formula; symmetry; method; remark; result
1T-hafnium diselenide; -; DFT (LDA); -; lowest optical-branch frequency at the BZ center (negative for an imaginary mode) 95.50 cm-1
CSi2O6; C222; revPBE; doubtful; harmonic mean of the directional hole effective masses 2.512 mₑ